First-principles data

formula; case; functional; energy of the highest occupied orbital at an internuclear distance of 1.5 Å [eV]; energy of the highest occupied orbital at an internuclear distance of 1.6 Å [eV]; energy of the highest occupied orbital at an internuclear distance of 1.8 Å [eV]; energy of the highest occupied orbital at an internuclear distance of 2 Å [eV]; energy of the highest occupied orbital at an internuclear distance of 2.2 Å [eV]
La–Re pair (neutral atoms, isolated); lowest-energy electronic state found; scalar-relativistic r2SCAN; -3.70; -3.20; -3.23; -3.28; -3.47